DFT results

HSE06 (relaxed in HSE06) gives H_i defect in amorphous In-Sn-Zn oxide, cation ratio In:Sn:Zn = 1:1:1 (150-atom cell, configuration 3) (remark: a learned potential made the glass; the activation energy is too high, to judge by measurements on In-Ga-Zn oxides) a long-range migration barrier from the deepest site (charge +1) of 1.08 eV.
HSE06 (relaxed in HSE06) predicts that hydrogen interstitial (H_i) in amorphous In-Sn oxide with In:Sn = 5:1 (155-atom cell, configuration 5) (remark: a learned potential made the glass; the activation energy is too high, to judge by measurements on In-Ga-Zn oxides) has a long-range migration barrier from the deepest site (charge +1) of 1.40 eV.
HSE predicts that H_i defect in amorphous In-W-Zn oxide, cation ratio In:W:Zn = 3:1:2 (averaged over samples) (remark: a learned potential made the glass; the activation energy is too high, to judge by measurements on In-Ga-Zn oxides) has a long-range migration barrier from the deepest site (charge +1) of 1.27 eV.
r²SCAN predicts that interstitial H in amorphous In-W oxide (In:W = 14:1) (156-atom sample no. 5) (remark: a learned potential made the glass; the activation energy is too high, to judge by measurements on In-Ga-Zn oxides) has a long-range migration barrier from the deepest site (charge +1) of 1.43 eV.
HSE predicts that hydrogen interstitial (H_i) in amorphous Sn-Zn oxide with Sn:Zn = 1:1 (155-atom cell, configuration 3) (remark: a learned potential made the glass; the activation energy is too high, to judge by measurements on In-Ga-Zn oxides) has a long-range migration barrier from the deepest site (charge +1) of 1.15 eV.
HSE predicts that H_i defect in amorphous In-Si-Zn oxide, cation ratio In:Si:Zn = 3:1:2 (145-atom cell, configuration 1) (remark: a learned potential made the glass; the activation energy is too high, to judge by measurements on In-Ga-Zn oxides) has a long-range migration barrier from the deepest site (charge +1) of 1.28 eV.
DD-PBE0 predicts that hydrogen interstitial (H_i) in amorphous In-Sn oxide with In:Sn = 9:1 (153-atom cell, configuration 3) (remark: a learned potential made the glass; the activation energy is too high, to judge by measurements on In-Ga-Zn oxides) has a long-range migration barrier from the deepest site (charge +1) of 1.25 eV.
HSE gives interstitial H in amorphous In2O3 (in cells of 150 atoms) (averaged over samples) (remark: a learned potential made the glass; the activation energy is too high, to judge by measurements on In-Ga-Zn oxides) a long-range migration barrier from the deepest site (charge +1) of 1.36 eV.
HSE gives H_i defect in amorphous In-Sn-Zn oxide, cation ratio In:Sn:Zn = 4:1:1 (150-atom cell, configuration 4) (remark: a learned potential made the glass; the activation energy is too high, to judge by measurements on In-Ga-Zn oxides) a long-range migration barrier from the deepest site (charge +1) of 1.25 eV.
HSE gives hydrogen interstitial (H_i) in amorphous Ga-Zn oxide with Ga:Zn = 1:1 (162-atom cell, configuration 5) (remark: a learned potential made the glass; the activation energy is too high, to judge by measurements) a long-range migration barrier from the deepest site (charge +1) of 1.02 eV.